DFT results

With HSE06 on r2SCAN geometries, we obtain for a Zn atom (bonded to 4 O at 1.88 to 2.03 Å) in amorphous InGaZnO4 of low density (4.75 g/cm³) (defect-free, quenched sample 6) (remark: such values missed their lab check; a learned potential made the glass; the sign means little, as η is near 1) a quadrupole coupling C_Q of ⁶⁷Zn of -17.7 MHz.